Calculations on CH3|Si4|CH3 with 6.18×10¹² electrons per cm² with r2SCAN yield a ΔEg (Stark) of -41 meV, a gate bias (VG) of 2.24 V and a capacitance-equivalent SiO₂ thickness of 1.79 nm.
With VASP (PBE, rigid bands), we obtain for H/Si2/CN (strain +3%, areal hole density 1.45e13 cm⁻²) a ΔEg (Stark) of -28 meV, a gate bias (VG) of -1.58 V and a capacitance-equivalent SiO₂ thickness of 1.70 nm.